Formula, Symmetry, Case, Functional, Remark, Result
KAlS2, C2, "neutral K self-interstitial, calculated in a cell of 32 atoms", BLYP, "doubtful: the moment doesn't fit the electron count, so bands are partly filled on this k-mesh", net spin moment of the cell 0.503 μB; largest spin moment on one atom 0.010 μB
Pt2NiCu3 (100) surface, C2/m, t_film = 15.6 Å, LDA, -, work function 5.25 eV
Zr3Ti2NbNi9, Cm, -, BEEF-vdW, -, density of states within about 0.4 eV of the Fermi level 0.900 states/eV per atom
Mn2CoPtNi8, P2/m, "neutral missing Ni atom (site 4 of 5), calculated in a cell of 24 atoms", HSE06, -, density of states within about 0.4 eV of the Fermi level 0.289 states/eV per atom; spin polarisation near the Fermi level -25.73 %; net spin moment of the cell 33.13 μB; largest spin moment on one atom 3.893 μB
ordered Pt2AgSe1.5S1.5, P3m1, -, LDA, doubtful: it includes the strain energy of another functional's geometry, formation energy -0.33 eV per atom
Zr3GeO8, I-42m, "Cu at the Ge position, 1 out of 4", HSE12, -, computed widest gap near the Fermi level 3.405 eV; computed gap between filled and empty levels 2.280 eV; net spin moment of the cell 3 μB; largest spin moment on one atom 1.119 μB
BaPd2Au, R-3m, -, r2SCAN+SOC, -, density of states within about 0.2 eV of the Fermi level 0.339 states/eV per atom; mean Fermi velocity 8.222 10⁵ m/s
SrPtZn, -, "(10-10) slab, ≈12-Å-thick layer, indices in the ordered crystal's lattice basis", PBEsol, -, lattice constant a 4.210 Å; lattice constant b 7.229 Å; mean distance to the nearest neighbour 2.769 Å; height between the outermost atoms 11.53 Å
In2AlTe4, I-42m, "neutral Al self-interstitial, 28 atoms per supercell, pure elements as reference", PBEsol, -, formation energy 1.27 eV
AuNbS3, P2_1/m, "two-dimensional crystal, 2-layer slab", HSE06+D3, -, computed band gap 0.70 eV
Y2Pd2Cu3 (100) surface, C2/m, t_film = 4.4 Å, LDA, doubtful: it includes the strain energy of another functional's geometry, surface energy 1.62 J/m²
Hf2MnIr2PtAl2, P-4m2, -, vdW-DF3-opt1, -, density of states within about 0.4 eV of the Fermi level 0.378 states/eV per atom
Sr3Ni4Cu4, I-42m, -, SG4, "doubtful: the average over energy may be far from the value at the Fermi level itself, and can even change the other way", density of states within about 0.4 eV of the Fermi level 0.789 states/eV per atom
MgCdHgTe3, P-4m2, "In at the Cd position, 1 out of 4", HSE06, -, computed widest gap near the Fermi level 1.022 eV; computed gap between filled and empty levels 0.000 eV
YCu4Zn2 (101) surface, I4/mmm, t_film = 11.6 Å, PBEsol, -, work function 4.65 eV
V3CrPt4, I4/mmm, -, r2SCAN, doubtful, formation energy -0.58 eV per atom